Computed values

| compound | space group | method | mean Bader basin volume (Fe) [Å³] | mean Bader basin volume (Co) [Å³] | mean Bader basin volume (Pt) [Å³] |
|---|---|---|---|---|---|
| FeCo3Pt4 | Pmma | r²SCAN | 9.6 | 10.1 | 17.0 |